Calculated properties

indium gallium oxide (amorphous, 3 In per 1 Ga), O atom (neighbours In at 1.99 Å (which has 4 O), In at 2.08 Å (6 O), In at 2.11 Å (4 O); 3.26 Å from the defect) at an O vacancy with one H 3.2 Å away (charge -1; as H on metal; the missing O was bonded to 4 In; the metals nearest to the vacant site are In at 1.8 Å, In at 1.8 Å, In at 2.4 Å, In at 3.8 Å and In at 3.8 Å) / HSE06 on r2SCAN geometries (remark: such values missed their lab check; a learned potential made the glass; metals trap two of the electrons, and in HSE06 such forms are almost never as stable as charge +1) / ¹⁷O quadrupole coupling C_Q (eQV_zz/h) 5.00 MHz / EFG tensor asymmetry 0.38
indium zinc oxide (amorphous, 1 In per 3 Zn), O atom (bonded to 1 In and 3 Zn at 2.01 to 2.18 Å), defect-free quenched configuration #5 / LAK on r2SCAN geometries (remark: such values missed their lab check; a learned potential made the glass) / ¹⁷O quadrupole coupling C_Q (eQV_zz/h) -2.77 MHz